Calculated properties

GGA-PBEsol gives a neutral Ti antisite on the Nb site in TiNbCN (P4/mmm) (32-atom cell, chemical potentials of the pure elements) a formation energy E_f of -0.99 eV.
r²SCAN gives a neutral Ge antisite on the Si site in ZrSi4GeN8 (I-4) (28-atom cell, chemical potentials of the pure elements) a formation energy E_f of 2.52 eV.
GGA-PBE gives a slab model of the (001) surface of SiO2 (t ≈ 9 Å, outermost O atoms replaced with Te) a nearest-neighbor distance averaged over all atoms of 1.728 Å, a geometric thickness (center to center of the outermost atoms) of 10.21 Å and a separation between a replacement atom and the closest atom in the rest of the thin film of 2.316 Å.
GGA-PBEsol predicts that the ordered BiSbSe0.5Te2.5 (010) surface (Cm) (d_slab = 4.3 Å) has an electron affinity of 3.68 eV.
GGA-PBEsol gives CoCu2Ti (P4mm) a computed Eg of 0.00 eV.
r²SCAN predicts that Ir3TeSe5 (Cm) has a Te–neighbour distance averaged over the 3 closest atoms of 2.577 Å and a Se–neighbour distance averaged over the 3 closest atoms of 2.511 Å.
GGA-PBEsol predicts that a neutral In monovacancy (next to 3 As and 3 P) in In3P2As (P-3m1) (cell size N_atoms = 24) (remark: doubtful) has a near-Fermi-level density of states (DOS, window half-width ≈ 0.4 eV) of 0.549 states/eV per atom.
GGA-PBE predicts that F substituting for O (next to 2 Zr) in Ba2ZrTiO6 (P4mm) (1 in 24) has a ΔE_sub of 0.39 eV.
GGA-PBEsol gives Sr3CuFe2O6 (Pmmm) a near-Fermi-level density of states (DOS, window half-width ≈ 0.4 eV) of 0.316 states/eV per atom, a near-EF spin polarization of -60.12 % and a largest local magnetic moment (spin contribution) of 2.651 μ_B.
r²SCAN predicts that a slab model of the (10-10) surface of ZnTe (~7 Å thick) has an IP of 5.40 eV.
GGA-PBE gives ordered MgS0.2Se0.6Te0.2 (Imm2) a computed Eg of 1.78 eV.
PET-OMat-S (machine-learned potential) predicts that the (100) surface of MoGeSi (Pmn21) (6.8 Å film) has a surface energy per unit area of 1.86 J/m^2.